Calculated properties

Sr2FeH6 [Fm-3m] (gap: G0W0, wavelength: 589, thickness: 500) was studied in r2SCAN with independent particles and G0W0's gap, at 589 nm, where its refractive index at 589 nm (for photon energies below the direct gap) equals 2.03 and its refractive-index anisotropy Δn at 589 nm (when below the direct energy gap) equals 0.000.

LaB2O4Cl [C2] (gap: HSE06, wavelength: 589, thickness: 500) was studied in r2SCAN with independent particles and HSE06's gap, at 589 nm, where its refractive index at 589 nm (for photon energies below the direct gap) equals 1.77 and its refractive-index anisotropy Δn at 589 nm (when below the direct energy gap) equals 0.043.

Within r2SCAN with independent particles and HSE06's gap, at 589 nm, Nb1 O4 Y1 [No. 13] (gap: HSE06, wavelength: 589, thickness: 500) is found to have a refractive index at 589 nm (for photon energies below the direct gap) of 2.15 and a refractive-index anisotropy Δn at 589 nm (when below the direct energy gap) of 0.137.

Within r2SCAN with independent particles and G0W0's gap, at 589 nm, N5 Si1 Th2 Y1 [No. 130] (gap: G0W0, wavelength: 589, thickness: 500) is found to have a refractive index at 589 nm (for photon energies below the direct gap) of 2.73 and a refractive-index anisotropy Δn at 589 nm (when below the direct energy gap) of 0.048.

Within r2SCAN with independent particles and HSE06's gap, at 589 nm, H2 Sr1 [No. 225] (gap: HSE06, wavelength: 589, thickness: 500) is found to have a refractive index at 589 nm (for photon energies below the direct gap) of 1.83 and a refractive-index anisotropy Δn at 589 nm (when below the direct energy gap) of 0.000.

F1 H2 Lu3 O3 [No. 105] (gap: HSE06, wavelength: 589, thickness: 500) was studied in r2SCAN+rVV10 with independent particles and HSE06's gap, at 589 nm, where its refractive index at 589 nm (for photon energies below the direct gap) equals 2.03 and its refractive-index anisotropy Δn at 589 nm (when below the direct energy gap) equals 0.013.

Within r2SCAN+rVV10 with independent particles and HSE06's gap, at 589 nm, Ba2 O6 Sc1 V1 [No. 225] (gap: HSE06, wavelength: 589, thickness: 500) is found to have a refractive index at 589 nm (for photon energies below the direct gap) of 2.51 and a refractive-index anisotropy Δn at 589 nm (when below the direct energy gap) of 0.000.

Mg2SnO4 [P4122] (gap: G0W0, wavelength: 589, thickness: 500) was studied in r2SCAN with independent particles and G0W0's gap, at 589 nm, where its refractive index at 589 nm (for photon energies below the direct gap) equals 1.74 and its refractive-index anisotropy Δn at 589 nm (when below the direct energy gap) equals 0.004.

Cd1 I4 Mg1 [No. 8] (gap: HSE06, wavelength: 589, thickness: 500) was studied in r2SCAN+rVV10 with independent particles and HSE06's gap, at 589 nm, where its refractive index at 589 nm (for photon energies below the direct gap) equals 2.05 and its refractive-index anisotropy Δn at 589 nm (when below the direct energy gap) equals 0.049.

Be1 Cr12 Ge1 O21 [No. 146] (gap: own, wavelength: 589, thickness: 500) was studied in r2SCAN+U with independent particles and r2SCAN+U's gap, at 589 nm, where its refractive index at 589 nm (for photon energies below the direct gap) equals 2.52 and its refractive-index anisotropy Δn at 589 nm (when below the direct energy gap) equals 0.047.

Within r2SCAN+rVV10 with independent particles and HSE06's gap, at 589 nm, Br2 Cl2 Rb1 Tl3 [No. 166] (gap: HSE06, wavelength: 589, thickness: 500) is found to have a refractive index at 589 nm (for photon energies below the direct gap) of 2.25 and a refractive-index anisotropy Δn at 589 nm (when below the direct energy gap) of 0.056.

SrHgO2 [C2/c] (gap: HSE06, wavelength: 589, thickness: 500) was studied in r2SCAN with independent particles and HSE06's gap, at 589 nm, where its refractive index at 589 nm (for photon energies below the direct gap) equals 1.99 and its refractive-index anisotropy Δn at 589 nm (when below the direct energy gap) equals 0.268.

Within r2SCAN with independent particles and HSE06's gap, at 589 nm, Cs2 F6 Mo1 Na1 [No. 225] (gap: HSE06, wavelength: 589, thickness: 500) is found to have a refractive index at 589 nm (for photon energies below the direct gap) of 1.56 and a refractive-index anisotropy Δn at 589 nm (when below the direct energy gap) of 0.000.

Within r2SCAN with independent particles and HSE06's gap, at 589 nm, Hf1 O3 Pb1 [No. 161] (gap: HSE06, wavelength: 589, thickness: 500) is found to have a refractive index at 589 nm (for photon energies below the direct gap) of 2.36 and a refractive-index anisotropy Δn at 589 nm (when below the direct energy gap) of 0.022.

NaLiSi3O7 [C2221] (gap: HSE06, wavelength: 589, thickness: 500) was studied in r2SCAN with independent particles and HSE06's gap, at 589 nm, where its refractive index at 589 nm (for photon energies below the direct gap) equals 1.53 and its refractive-index anisotropy Δn at 589 nm (when below the direct energy gap) equals 0.003.

Within r2SCAN+rVV10 with independent particles and HSE06's gap, at 589 nm, PbICl [P4/nmm] (gap: HSE06, wavelength: 589, thickness: 500) is found to have a refractive index at 589 nm (for photon energies below the direct gap) of 2.72 and a refractive-index anisotropy Δn at 589 nm (when below the direct energy gap) of 0.125.